DFT results

Crystal, Space group, System, Functional, Remark, Result
"O-deficient, Co-doped monoclinic HfO2 (P21/c), 6.25% of cation sites holding Co and 3.12% of O sites empty for charge neutrality", -, "stress-free, one quasi-random Hf30Co2O62 cell", LDA, not checked against measurements, shortest axis of the pseudocubic unit cell 5.058 angstrom; intermediate pseudocubic lattice parameter 5.115 angstrom; largest pseudocubic lattice parameter 5.222 angstrom
gas-phase reaction AlEt2Cl + NH3 → AlEtCl(NH2) + C2H6, -, -, CCSD(T)//PBE0-D3(BJ), not checked against measurements; the barrier from the reactants' complex may be much higher, "Δ‡H (one step, 298 K, from separated reactants) 15.0 kJ/mol"
gas-phase dissociative electron attachment e⁻ + BH2(OEt) → BH2⁻ + OEt, -, -, CCSD(T)//ωB97X-D3(BJ), not checked against measurements; a ground state's spin is unsure; a structure keeps a stray imaginary mode, thermochemical threshold Eth(0 K) 5.77 eV
Cl-terminated Si(001)-(2×1) under −1.5% in-plane strain, -, "reaction SiH4(g) + Cl* → H* + SiH3Cl(g) (exchange with a surface group; the two bonds swap partners) at a surface Si atom, 2.29 nm² cell", ωB97M-V//r2SCAN+rVV10, not checked against measurements; includes a rearrangement after desorption, "overall barrier height, largest energy difference between any state and a later, higher one, counting desorption 1.71 eV"
amorphous gallium-zinc oxide (5:1 Ga:Zn), -, "O atom (bonded to 1 Ga and 2 Zn; 3.45 Å from the defect) at an O vacancy holding two H (charge +2; as one H on metal and a hydroxyl; the missing O was bonded to 2 Ga and 2 Zn; nearest metals Ga at 1.8 Å, Zn at 2.2 Å, Ga at 2.3 Å, Zn at 2.5 Å and Ga at 3.2 Å)", LAK on r2SCAN geometries, such values missed their lab check; a learned potential made the glass, C_Q (e²qQ/h) of ¹⁷O 4.36 MHz
amorphous In-Zn oxide (In:Zn = 1:3), -, "O atom (bonded to 3 In and 1 Zn at 1.99 to 2.38 Å), defect-free, quenched sample 2", r2SCAN with semicore states, such values missed their lab check; a learned potential made the glass, C_Q (e²qQ/h) of ¹⁷O 1.52 MHz
gas-phase reaction ZrCl3(NEtMe) → ZrCl2(NEtMe) + Cl, -, -, CCSD(T)//PBE0-D3(BJ), not checked against measurements, BDE_298 483.2 kJ/mol
gas-phase dissociative ionization e⁻ + GaMe(NMe2) → GaMe + NMe2⁺ + 2 e⁻, -, -, CCSD(T)//ωB97X-D3(BJ), "not checked against measurements; a ground state's spin is unsure; the ion is taken intact, though it has a lower isomer", thermochemical threshold Eth(0 K) 10.56 eV
"methyl-terminated amorphous SiO2 with residual OH (2.8 Si-CH3 and 1.4 OH per nm²), a model of SiOCH", -, "reaction O-H* + TiCl4 → O-TiCl3* + HCl, 1.45 nm² cell, gas at 10 Pa", transition-state theory on ωB97M-V//r2SCAN+rVV10, r2SCAN+rVV10 missed its lab check on sticking probabilities; one patch of a glass that a learned potential made; the slab may have a lower form, "lg(r_net / s⁻¹) per site, competing pathways excluded, T = 150 °C -0.8; lg(r_net / s⁻¹) per site, competing pathways excluded, T = 250 °C -0.7; lg(r_net / s⁻¹) per site, competing pathways excluded, T = 350 °C -0.6; lg(r_net / s⁻¹) per site, competing pathways excluded, T = 450 °C -0.5"
reaction MoCpN* → Mo(Cp)* + N* on Mo/N-terminated β-Mo2N(001), -, -, RPBE//rev-vdW-DF2, -, activation energy from the adsorbed reactant 0.48 eV
CCCHCHO* + O* -> CCCHCO* + OH* on Cu (111), -, -, rev-vdW-DF2, -, "d(C–H) at the transition state for the bond being cleaved 1.42 angstrom; dTS(H-O), forming bond 1.29 angstrom; ν‡ (magnitude of the imaginary frequency, fixed slab) 1603 cm-1; net Bader charge on the adsorbate in the activated complex -1.83 e; change in forward activation energy on including zero-point energy -0.19 eV"
Al2O3 (amorphous) on Ga2O3(-201) (β phase), -, Ga atom (bonded to 6 O at 1.91 to 2.18 Å; 2.2 Å into the β-Ga2O3 from the interface) in a stack, HSE06 ΔSCF, atoms' shifts narrowly missed their lab check; one small model of the interface; the glass has partly ordered, Ga 2p BE shift vs. the mean BE inside β-Ga2O3 -0.03 eV
reactant complex of the gas-phase reaction Si(CH3)2(N(CH3)2)2 + cyclo[OSiH2OSiH2OSiH2] → Si(CH3)2(N(CH3)2)(OSiH2OSiH2OSiH2N(CH3)2), -, singlet; second reactant: a molecular model of a siloxane ring of three Si; surface modeled: silica, r2SCAN-D4//ωB97X-D3(BJ), not checked against measurements, ΔH_298 with respect to the isolated reactants -17.6 kJ/mol
InGaZnO4, "P2/m, monoclinic", "gallium-site silicon complexed with the oxygen vacancy, Ga and Zn ordered in rows, charge +1, on the O site with 2 Ga at 1.88 to 2.15 Å and 2 Zn at 1.97 Å", r2SCAN, the vacancy's electrons may be shared out unevenly, average Bader charge of 2 O atoms 1.7 Å from the defect center -1.50 e; Bader charge of one O atom 1.8 Å from the defect center -1.50 e; Bader charge of one Ga atom 2.3 Å from the defect center 1.26 e; Bader charge of one Zn atom 2.3 Å from the defect center 1.03 e; Bader charge of one Zn atom 2.4 Å from the defect center 1.04 e; Bader charge of one O atom 2.9 Å from the defect center -1.50 e
4H-SiC, "P6_3mc, hexagonal", "silicon-site iron, 4H polytype, charge -1, spin 5/2, on the hexagonal site of Si, about C3v symmetry, nucleus: C with 3 Si at 1.84 to 1.85 Å and 1 Fe at 2.01 Å, 2.01 Å from the atom with the most spin", HSE06, -, isotropic HFCC for ¹³C 4.26 MHz; axial component b of the carbon-13 hyperfine tensor (A∥ = a + 2b) 2.47 MHz; atomic spin population (Voronoi partitioning) 0.131 electrons; integrated s spin density inside the atomic PAW sphere 0.004 electrons; p contribution to the site's PAW-sphere spin magnetisation 0.052 electrons
hydrogenated amorphous silicon carbonitride (SiCN:H) with 21% H (modelled as Si46N32C26H28), -, "reaction Si-C + HF → Si-F + H-C of one molecule with one Si-C bond, at one 1.96 Å bond picked for a low transition state, with the attacked Si bonded to 1 N and 3 C, and the leaving C to 4 Si at angles of 85°, 110° and 132° to the bond", PBE0-D3(BJ) on r2SCAN+rVV10 geometries, the glass is a bond-switching model; this glass's gap and easiest reactions may be those of defects, calculated gamma-point energy gap of the simulation cell before exposure to the molecule 4.64 eV; calculated reactant-state energy gap of the cell at the Gamma point (molecule alongside) 4.61 eV; calculated band gap Eg at Γ for the transition structure 4.75 eV; calculated cell bandgap at the Γ point after the reaction 4.56 eV
Cl-passivated Si(001)-(2×1), -, "reaction Ge2H6(g) + Cl* → GeH3* + GeH3Cl(g) (exchange with a surface group; the two bonds swap partners) at a surface Ge atom next to Ge, 2.36 nm² cell", transition-state theory on RPBE//r2SCAN+rVV10, not checked against measurements, "common logarithm of the barrier-crossing frequency per free site, in s⁻¹, from the gas at 1 Torr and 400 °C -22.0; common logarithm of the barrier-crossing frequency per free site, in s⁻¹, from the gas at 1 Torr and 600 °C -16.6; common logarithm of the barrier-crossing frequency per free site, in s⁻¹, from the gas at 1 Torr and 800 °C -13.2; common logarithm of the barrier-crossing frequency per free site, in s⁻¹, from the gas at 1 Torr and 1000 °C -10.8"
Al(C5H5)(N(CH3)2)2* decomposition to Al(N(CH3)2)2* and C5H5* on the Al/Ni-terminated NiAl(110) slab, -, -, harmonic transition-state theory on optB88-vdW//rev-vdW-DF2, the same calculation in rev-vdW-DF2 missed its lab check on barriers, "base-10 logarithm of the forward reaction rate constant in s⁻¹ at 200 °C 5.1; base-10 logarithm of the forward reaction rate constant in s⁻¹ at 300 °C 6.6; base-10 logarithm of the forward reaction rate constant in s⁻¹ at 400 °C 7.6; common logarithm of the rate constant of the back reaction in s⁻¹ per site, at 300 °C and unit coverages 7.2; log10 of the probability of reaction per surface impingement from the gas at 300 °C 0.0"
a-In–Ga–Zn–O with cation ratio In:Ga:Zn = 1:4:1, -, "Ga atom (bonded to 4 O; 3.72 Å from the defect) at an O vacancy holding one H (charge +1; as H on metal; the missing O was bonded to 3 Ga; nearest metals Ga at 1.8 Å, Ga at 2.0 Å, Ga at 2.2 Å, Ga at 3.1 Å and Zn at 3.1 Å)", HSE06 on r2SCAN geometries, "such values missed their lab check; a learned potential made the glass; the sign means little, as η is near 1", ⁷¹Ga QCC (C_Q) -27.7 MHz
gas-phase reaction Nb(OEt)5 + HF → NbF(OEt)4 + EtOH, -, -, PBE0-D3(BJ), -, "magnitude of the imaginary vibrational frequency at the first-order saddle point 128 cm-1; r‡(F···H), breaking 1.046 angstrom; r‡(Nb···O), breaking 2.063 angstrom; dTS(O-H), forming bond 1.337 angstrom; dTS(Nb-F), forming bond 2.427 angstrom"
amorphous In-Ga-Zn oxide (In:Ga:Zn = 5:1:6), -, "O atom (bonded to 3 In and 1 Ga; 3.23 Å from the defect) at an O vacancy holding one H (charge +1; as H on metal; the missing O was bonded to 2 In and 2 Zn; nearest metals Zn at 2.0 Å, In at 2.2 Å, Zn at 2.2 Å, In at 2.3 Å and Ga at 3.7 Å)", LAK on r2SCAN geometries, such values missed their lab check; a learned potential made the glass, C_Q (e²qQ/h) of ¹⁷O 2.64 MHz
interstitial N at the coherent interface of C54 TiSi2(001) with O-terminated α-quartz SiO2(0001), -, "one solute atom per 0.59 nm², matched at 1:1 surface cells, rotated by 0.1°, SiO2 strained by -2.9% and -3.4%, with a the shortest axis and c the longest", PBEsol, "not checked against measurements; an idealized interface, with no sites tried inside the SiO2", most negative segregation energy from an interstitial site in bulk TiSi2 (negative if segregation is favoured) -2.10 eV
a-In–Ga–Zn–O with cation ratio In:Ga:Zn = 2:3:1, -, "O atom (neighbours Ga at 1.84 Å (which has 4 O), Ga at 1.84 Å (4 O), Zn at 2.21 Å (4 O); 2.7 Å from the defect) at an O vacancy holding one H (charge +1; as H on metal; the missing O was bonded to 1 In and 2 Ga; nearest metals Ga at 2.0 Å, In at 2.0 Å, Ga at 2.4 Å, Ga at 3.5 Å and Zn at 3.5 Å)", LAK ΔSCF on r2SCAN geometries, "not checked against measurements; a learned potential made the glass; without the cell's charged background, about 0.2 eV higher per unit of positive charge", "O 1s chemical shift in binding energy, referenced to the average of all O sites in the defect-free film -0.02 eV"
c-BP, -, "zinc at an interstitial site, in the growth that favours it most, with chemical potentials relative to the elements of 0 eV for Zn", r2SCAN with HSE06 band edges, a lower state may be missing; not checked against measurements, formation energy E_f of the defect with charge +2 for a Fermi level at the top of the valence band 4.20 eV; formation energy E_f of the defect with charge +1 for a Fermi level at the top of the valence band 5.76 eV; formation energy ΔEf with the Fermi level at the center of the bandgap 6.17 eV